Crystal	System	Method	Mean distance to the nearest neighbour [Å]	Height between the outermost atoms [Å]	Lattice constant a [Å]	Mean distance from Te to its 3 nearest neighbours [Å]	Mean distance from Se to its 3 nearest neighbours [Å]
Mo3Te2Se4	atomically thin sheet	GGA-PBE	2.587	3.779	5.873	2.732	2.546